PET-OMat-S+D3(BJ) (machine-learned potential) predicts that Rb4CsI5 (Immm) has a bulk modulus B0 of 11 GPa.
PBEsol gives MgGaAlSe3Te (P1) a bulk modulus B0 of 33 GPa.
PET-OMat-S (machine-learned potential) predicts that MoWFe2As4 (Pm) has a bulk modulus B0 of 142 GPa.
MACE-MPA-0 (machine-learned potential) gives Ti5Mo4Ru (P4/mmm) a bulk modulus B0 of 144 GPa.
SevenNet-l3i5 (machine-learned potential) gives Tl₂PdF₅ (P4/mmm) a bulk modulus B0 of 21 GPa.
SevenNet-l3i5 (machine-learned potential) predicts that lanthanum hexaboride (P4/mmm) (on the lattice of PuB6) has a bulk modulus B0 of 199 GPa. Experiment gives unstrained LaB6 (CaB6 type, Pm-3m) a bulk modulus of 173 GPa.
PBEsol+U predicts that NiCaCl₆ (R-3) has a bulk modulus B0 of 43 GPa.
r2SCAN gives NiBa₂O₃F (P4/nmm) a bulk modulus B0 of 94 GPa.